DFT results

Compound, Symmetry, System, Functional, Remark, Surface energy per unit area [J m-2]
tetragonal LaAu4(001), "I4/mmm, No. 139", 7.2 Å slab, HSE06, doubtful: it includes the strain energy of another functional's geometry, 0.79
hexagonal Sc2S(10-10), "P63/mmc, No. 194", 8.9 Å slab, HSEsol, doubtful: it includes the strain energy of another functional's geometry, 1.34